First-principles data

formula	symmetry	theory	remark	lowest ω_opt(Γ) (< 0 if imaginary) [cm-1]
monoclinic Mn4CoIr7	C2	MACE-MPA-0 (machine-learned potential)	not the ground state	85.25
monoclinic Sr3Hg2P4	C2/m	PBEsol	-	53.95
hexagonal HfTaAl	P6_3/mmc	PBEsol	-	76.48
Mg5HgSSe5	R3	PET-MAD-S 1.6 (machine-learned potential)	-	42.55